First-principles data

| Crystal | Symmetry | System | Functional | Remark | Electron affinity (EA) [eV] |
|---|---|---|---|---|---|
| LuO2 | C2/m | (010) surface, 7.1 Å film | r2SCAN meta-GGA | - | 1.46 |
| Pb$_{2}$CdS$_{3}$(001) slab | Immm, #71 | film 12.1 angstroms in thickness | DFT-LDA | - | 3.65 |
| K$_{2}$TeBr$_{4}$I$_{2}$(001) slab | C2/m, #12 | film 12.9 angstroms in thickness | r2SCAN meta-GGA | - | 3.97 |
| Mg$_{2}$HgS$_{3}$(010) slab | Fdd2, #43 | film 18.2 angstroms in thickness | SCAN+rVV10 | - | 4.22 |
| HgGeSe | P3m1 | (11-20) surface, 3.9 Å film | r2SCAN meta-GGA | - | 3.78 |
| MgHgTe2 | Pmn21 | (100) surface, 11.5 Å film | SCAN+rVV10 | - | 4.05 |
| RbCrVCl$_{6}$(11$\bar{2}$0) slab | P312, #149 | film 12.4 angstroms in thickness | r2SCAN+rVV10 | - | 5.15 |
| HfTe$_{2}$ | R$\bar{3}$m, #166 | two-dimensional structure, 2L | HSE12 | doubtful | 4.70 |